First-principles data

compound & system & theory & remark & result \\
\hline
a-Al$_{2}$O$_{3}$ on a-In$_{3}$GaZn$_{2}$O$_{8}$ & model's 2 Ga atoms bonded to five O in the amorphous In3GaZn2O8 in a stack & PBEsol on HSE06 geometries & atoms' shifts narrowly missed their lab check; one small model of the interface & ⟨ΔE$_{B}$⟩ of Ga 2p (initial state, zero at the mean line inside the amorphous In$_{3}$GaZn$_{2}$O$_{8}$) 0.06 eV; min. initial-state Ga 2p CLS (vs. a-In$_{3}$GaZn$_{2}$O$_{8}$ interior average) -0.12 eV; maximum initial-state Ga 2p core-level shift relative to the mean line inside the amorphous In$_{3}$GaZn$_{2}$O$_{8}$ 0.24 eV \\
(110) GaAs capped with HfO$_{2}$ & model's 2 Ga atoms bonded to three As and one H in the GaAs in a stack & PBEsol on HSE06 geometries & atoms' shifts narrowly missed their lab check; one small model of the interface & ⟨ΔE$_{B}$⟩ of Ga 2p (initial state, zero at the mean line inside the GaAs) -0.42 eV; lowest initial-state Ga 2p BE shift with respect to the average line position in the GaAs interior -0.53 eV; maximum initial-state Ga 2p binding energy shift relative to the average line inside the GaAs -0.30 eV \\
(110) In$_{0.5}$Ga$_{0.5}$As capped with Al$_{2}$O$_{3}$ & model's 2 Ga atoms bonded to three As in the In0.5Ga0.5As in a stack & PBEsol on HSE06 geometries & atoms' shifts narrowly missed their lab check; one small model of the interface; the alloy is an ordered stand-in & ⟨ΔE$_{B}$⟩ of Ga 2p (initial state, zero at the mean line inside the In$_{0.5}$Ga$_{0.5}$As) 0.13 eV; lowest initial-state Ga 2p BE shift with respect to the average line position in the In$_{0.5}$Ga$_{0.5}$As interior 0.13 eV; maximum initial-state Ga 2p binding energy shift relative to the average line inside the In$_{0.5}$Ga$_{0.5}$As 0.13 eV \\
(0001) GaN capped with HfO$_{2}$ & model's 14 Ga atoms bonded to three N and one O in the GaN in a stack & PBEsol on HSE06 geometries & atoms' shifts narrowly missed their lab check; one small model of the interface & ⟨ΔE$_{B}$⟩ of Ga 2p (initial state, zero at the mean line inside the GaN) -0.02 eV; lowest initial-state Ga 2p BE shift with respect to the average line position in the GaN interior -0.36 eV; maximum initial-state Ga 2p binding energy shift relative to the average line inside the GaN 0.26 eV \\
(0001) GaN capped with Al$_{2}$O$_{3}$ & model's 60 Ga atoms bonded to four N in the GaN in a stack & PBEsol on HSE06 geometries & atoms' shifts narrowly missed their lab check; one small model of the interface; the glass has partly ordered & ⟨ΔE$_{B}$⟩ of Ga 2p (initial state, zero at the mean line inside the GaN) 0.02 eV; lowest initial-state Ga 2p BE shift with respect to the average line position in the GaN interior -0.11 eV; maximum initial-state Ga 2p binding energy shift relative to the average line inside the GaN 0.23 eV \\
Al$_{2}$O$_{3}$/Ga-terminated GaAs(001) & model's 13 Ga atoms bonded to two As and two O in the GaAs in a stack & PBEsol on HSE06 geometries & atoms' shifts narrowly missed their lab check; one small model of the interface & ⟨ΔE$_{B}$⟩ of Ga 2p (initial state, zero at the mean line inside the GaAs) -0.35 eV; lowest initial-state Ga 2p BE shift with respect to the average line position in the GaAs interior -0.84 eV; maximum initial-state Ga 2p binding energy shift relative to the average line inside the GaAs -0.05 eV \\
polar-oriented Al$_{0.25}$Ga$_{0.75}$N with SiO$_{2}$ overlayers & model's 44 Ga atoms bonded to four N in the Al0.25Ga0.75N in a stack & PBEsol on HSE06 geometries & atoms' shifts narrowly missed their lab check; one small model of the interface & ⟨ΔE$_{B}$⟩ of Ga 2p (initial state, zero at the mean line inside the Al$_{0.25}$Ga$_{0.75}$N) 0.04 eV; lowest initial-state Ga 2p BE shift with respect to the average line position in the Al$_{0.25}$Ga$_{0.75}$N interior -0.27 eV; maximum initial-state Ga 2p binding energy shift relative to the average line inside the Al$_{0.25}$Ga$_{0.75}$N 0.48 eV \\
a-SiO$_{2}$/β-Ga$_{2}$O$_{3}$(001) & model's 8 Ga atoms bonded to five O in the β-Ga2O3 in a stack & PBEsol on HSE06 geometries & atoms' shifts narrowly missed their lab check; one small model of the interface & mean initial-state Ga 2p binding-energy shift (relative to the mean line inside the β-Ga2O3) 0.30 eV; lowest initial-state Ga 2p binding-energy shift (relative to the mean line inside the β-Ga2O3) 0.00 eV; highest initial-state Ga 2p binding-energy shift (relative to the mean line inside the β-Ga2O3) 0.71 eV \\
a-Al$_{2}$O$_{3}$ on a-InGaZn$_{4}$O$_{7}$ & model's 7 Ga atoms bonded to four O in the amorphous InGaZn4O7 in a stack & PBEsol on HSE06 geometries & atoms' shifts narrowly missed their lab check; one small model of the interface & ⟨ΔE$_{B}$⟩ of Ga 2p (initial state, zero at the mean line inside the amorphous InGaZn$_{4}$O$_{7}$) 0.14 eV; min. initial-state Ga 2p CLS (vs. a-InGaZn$_{4}$O$_{7}$ interior average) -0.25 eV; maximum initial-state Ga 2p core-level shift relative to the mean line inside the amorphous InGaZn$_{4}$O$_{7}$ 0.72 eV \\